When NbN (Fm-3m) is calculated with r²SCAN, the N(E) within ~0.2 eV of EF is 0.502 states/eV per atom and the mean Fermi velocity ⟨vF⟩ is 8.244 10⁵ m/s.
When intermetallic NiAgPt2 (P4/mmm) (using the NiAgCu2 cell parameters) is calculated with GGA-PBE, the N(E) within ~0.2 eV of EF is 1.019 states/eV per atom, the spin polarization near the Fermi level is -3.24 %, the highest spin moment of any atom is 0.453 μ_B, the Drude ħω_p (rms average over x, y and z) is 6.553 eV, the in-plane Drude plasma frequency is 6.777 eV and the bare c-axis plasma frequency ωp,c is 6.079 eV.
We ran revTPSS on Ti5Al2C3 MAX phase (biaxially strained by -3% in the (0001) plane) and found that its N(E) within ~0.2 eV of EF is 0.371 states/eV per atom, its energy relative to the unstrained structure is 32.12 meV per atom and its ⟨σ∥⟩ (tension positive) is -12.88 GPa.
When fluorite-type NiSi2 is calculated with GGA-PBEsol, the N(E) within ~0.2 eV of EF is 0.294 states/eV per atom, the mean Fermi velocity ⟨vF⟩ is 6.676 10⁵ m/s, the VRH shear modulus G is 52.16 GPa, the E_VRH is 141.0 GPa, the single-crystal elastic constant C11 is 198.3 GPa and the single-crystal elastic constant C12 is 138.4 GPa.
When Ca2YCP (P4/mmm) is calculated with GGA-PBEsol, the N(E) within ~0.2 eV of EF is 0.166 states/eV per atom.
We ran TPSS on Pb2TeS (Ima2) (on the lattice of Hg2TeS) and found that its N(E) within ~0.2 eV of EF is 0.284 states/eV per atom.
We ran GGA-PBEsol on ThRu3Si2 (P6/mmm) (+3% biaxial strain in the (11-20) plane, other dimensions held) and found that its N(E) within ~0.2 eV of EF is 0.755 states/eV per atom, its energy relative to the unstrained structure is 41.77 meV per atom and its ⟨σ∥⟩ (tension positive) is 12.73 GPa.
When InAl2P3 (P3m1) is calculated with r2SCAN+rVV10 (remark: doubtful), the N(E) within ~0.2 eV of EF is 0.312 states/eV per atom.